Simulation summary

Task: estimate the r²SCAN+rVV10 result for the Mo(110)/w-Al0.67Sc0.33N(0001)/Mo(110) capacitor in short circuit (8 cation planes thick, ordered alloy with zigzag chains of the rarer cation, bcc Mo strained to fit the film, abrupt single-domain model, polarized from bottom to top, with one N vacancy in the layer of cation plane 3 from the bottom, one per 83 Å², neutral cell, planes counted from the interface that the polarization points away from) (remark: not checked against measurements).
Answer: shift of the local bands in cation layer 7 caused by the defect, measured from the Fermi energy -0.08 eV and shift of the local bands in cation layer 8 caused by the defect, measured from the Fermi energy -0.02 eV